Formula  Space group  System  Theory  Remark  Result
orthorhombic MnScTiO₅  Pbam  -  r2SCAN+U  -  V/N 10.9 Å³/atom
monoclinic Cu₂ZrGeO₆  C2/c  -  r2SCAN  -  theoretical density 5.25 g/cm3; atomisation energy per atom 5.30 eV atom⁻¹
orthorhombic AlGe₃N₅  Pna2₁  -  r2SCAN  -  formation energy -0.38 eV atom⁻¹
Ru3Pt3Ga  P-1  -  r2SCAN  -  formation energy -0.24 eV atom⁻¹
monoclinic KFeSiO₄  Cc  start: r²SCAN  spin-polarised G₀W₀@r2SCAN  -  E(lowest empty d) − E_CBM (G0W0, r2SCAN starting point) 0.00 eV
trigonal Cd₇GeTe₈  P3m1  -  HSE06+D3  -  computed bandgap energy 0.94 eV
monoclinic Bi₂RuO₆(0 1 0) surface  C2/c  -  r2SCAN  perhaps lowered by a distortion  specific surface energy 0.78 J m-2
TlSbS2  R-3m  -  r2SCAN+rVV10  -  ΔE vs. competing phases 45 meV/atom
orthorhombic Na₃HgBiO  Cmcm  -  r2SCAN  -  theoretical density 6.20 g/cm3; ΔE vs. competing phases 98 meV/atom; atomisation energy per atom 2.22 eV atom⁻¹; density of states at the Fermi level 0.13 per eV per atom
monoclinic GeWO₄  C2/m  -  HSE06  -  computed direct gap E_g^dir 1.63 eV; theoretical density 8.76 g/cm3; ΔE vs. competing phases 56 meV/atom
cubic Sr₄Bi₆O₁₉  I23  -  r2SCAN+rVV10  -  net magnetization 0.00 μ_B/atom
cubic Cs₂ScInF₆  Fm3̄m  -  r2SCAN  -  theoretical density 4.43 g/cm3; ΔE vs. competing phases 49 meV/atom; atomisation energy per atom 4.60 eV atom⁻¹
cubic La₂Rh₃Bi₂  I2₁3  -  r2SCAN+DMFT at 600 K with a fixed double counting  -  magnetic-ion character at the poorer band edge in DMFT, set to 0 if gapless or if a wide band determines the gap 0.00 %
orthorhombic TiRu₂P₃  Pmn2₁  -  r2SCAN+rVV10  -  formation energy -0.77 eV atom⁻¹
Ba6In4NOF25  Pm  -  HSE06  -  computed bandgap energy 3.12 eV
monoclinic TbTiVN₄  P2₁/c  -  r2SCAN  -  formation energy -1.46 eV atom⁻¹
MgHgTe2  I-42d  -  r2SCAN+rVV10  -  formation energy -0.58 eV atom⁻¹
monoclinic IrIBr₂  C2/m  non-spin-polarized  r2SCAN+rVV10  -  theoretical density 7.02 g/cm3; atomisation energy per atom 3.33 eV atom⁻¹
orthorhombic cobalt(II) bromide(0 0 1) surface  Pnma  -  r2SCAN+rVV10  -  specific surface energy 0.26 J m-2
cubic ZrTc(1 1 0) surface  Pm3̄m  -  r2SCAN  -  workfunction 4.26 eV
trigonal VSiF₇  P3̄  -  r2SCAN+U+rVV10  -  V/N 14.7 Å³/atom
monoclinic MoRh₂Cu  C2/m  -  r2SCAN  -  net magnetization 0.00 μ_B/atom
monoclinic Lu₂NiO₄  P2₁/c  -  r2SCAN+U  -  highest magnetic moment on any atom 1.69 μ_B; μ_0M_s 0.00 T; magnetic energy difference ΔE = E_other − E_FM (lowest-energy other order) -1 meV per magnetic atom
monoclinic MnFeHfN₃  P2₁/m  -  r2SCAN  -  highest magnetic moment on any atom 3.51 μ_B; μ_0M_s 0.00 T; abs((N_↑ − N_↓)/(N_↑ + N_↓)) at E_F 0.00 %; magnetic energy difference ΔE = E_other − E_FM (lowest-energy other order) -197 meV per magnetic atom